Computed values

DFT-r2SCAN predicts that KCuHfS3 in Cmcm (at 300 K) has a frequency at 50% cumulative lattice thermal conductivity of 58 1/cm and a frequency at 90% cumulative lattice thermal conductivity of 119 1/cm.
r2SCAN+U predicts that MgNiO3 in R-3 (at 300 K) has a frequency at 50% cumulative lattice thermal conductivity of 112 1/cm and a frequency at 90% cumulative lattice thermal conductivity of 275 1/cm.
DFT-r2SCAN gives Er3BeCrS7 in P63 (at 600 K) a frequency at 50% cumulative lattice thermal conductivity of 38 1/cm and a frequency at 90% cumulative lattice thermal conductivity of 178 1/cm.
DFT-r2SCAN gives CuWO4 in P-1 (at 600 K) a frequency at 50% cumulative lattice thermal conductivity of 51 1/cm and a frequency at 90% cumulative lattice thermal conductivity of 244 1/cm.